Calculated properties

crystal, symmetry, case, functional, remark, result
NaCrNbO5, C2/c, -, PBE+U, -, cell volume per atom 14 A^3/atom
Ni₃V₄O₆F₆, "C2, No. 5", -, PBE+U, -, cell volume per atom 13 A^3/atom
ordered Ti₀.₅Zr₀.₅O₂, "R3̄m, No. 166", -, SevenNet-0 (machine-learned potential), -, cell volume per atom 10 A^3/atom
InGaSSe, "P3m1, No. 156", biaxially strained by +2.4% in the (0001) plane, PBE+D3(BJ), without LO-TO splitting, ω_max(Γ) 287 cm^-1
In3AlSb2As2, C2, -, HSE06, -, calculated Eg (direct) 0.586 eV
W₂CoCu, "P4/mmm, No. 123", -, PET-OMat-S (machine-learned potential), -, Hill shear modulus 80.54 GPa; VRH Young's modulus 216.0 GPa; elastic stiffness constant C11 438.2 GPa; elastic stiffness constant C12 103.8 GPa; elastic stiffness constant C13 181.3 GPa; elastic stiffness constant C33 259.6 GPa
Sn₂Si₄C₃Ge₃, "P3m1, No. 156", biaxially strained by +2.4% in the (0001) plane, rev-vdW-DF2, doubtful, smallest first-neighbour distance of germanium 2.291 Å
In₄TeSeS₂, "P3m1, No. 156", ordered P3m1 structure with 0% unlike-atom pairs, PET-OMat-S+D3(BJ) (machine-learned potential), -, energy difference ΔE with respect to the P3m1 arrangement having 12% dissimilar-atom pairs -0.150 meV per atom
FeCo₂Pd, "Pmm2, No. 25", -, EAM (force field), -, bulk modulus B 166 GPa
CdCu₃O₄, "Pm, No. 6", -, PET-OMat-S (machine-learned potential), -, cell volume per atom 13 A^3/atom
Ba3Co2Si4O14, C2, -, r2SCAN, -, largest local magnetic moment (spin contribution) 2.980 μB
Sn₃SeTe₂, "P3̄m1, No. 164", biaxially strained by +2.4% in the (0001) plane, PBEsol, -, "strain energy 6.982 meV per atom; average in-plane normal stress (+ tensile, − compressive) 1.558 GPa"